| Formula | Space group | Functional | Cell volume per atom [Å³/atom] |
|---|---|---|---|
| Na3Ba4Mg intermetallic | #123 | DFT (r2SCAN) | 49.9 |
| Pr3Ag4Sn4 intermetallic | #71 | DFT (r2SCAN) | 24.7 |
| praseodymium neodymium zirconium oxide Pr3NdZr4O14 | #166 | DFT (r2SCAN) | 14.1 |
| CoZnSn intermetallic | #63 | DFT (r2SCAN) | 15.3 |